According to RPBE, MeSH adsorbed on bare Cu(111) (coverage 1.14 per nm², intact) has a length of the shortest adsorbate-to-surface S-Cu bond of 2.47 angstrom.